Simulation summary

1. Ag2Co7Sn3 in P3m1: DFT (PBEsol) E_f 0.15 eV/atom